Calculated properties

[BLYP] SrCaFe4As4 in Cmmm, no. 65 (remark: doubtful: it includes the strain energy of another functional's geometry): enthalpy of mixing ΔH_mix from the I4/mmm end members SrFe2As2 and CaFe2As2 = 6.903 meV/atom